DFT results

| crystal | symmetry | functional | remark | energy of mixing from BaSrHfTiO6 and BaSrNbTiO6 in the P4/nmm structure [meV/atom] |
|---|---|---|---|---|
| Ba2 Hf1 Nb1 O12 Sr2 Ti2 | P-4m2 | optB88-vdW | doubtful: it includes the strain energy of another functional's geometry | 1.280 |